Calculated properties

1. EtCOOH adsorbed on Si(100)-(2×1), with one Cl on each dimer atom, coverage 0.85 per nm², reacted: 1 of its O on 1 Si, 1 of its C on 1 Si, inserted into a surface bond, and in the surface 1 Si-Si bond opened: RPBE-D3//r2SCAN+rVV10 (remark: not checked against measurements; other products may be lower) reactive adsorption energy relative to the gas-phase molecule (negative = exothermic) 0.40 eV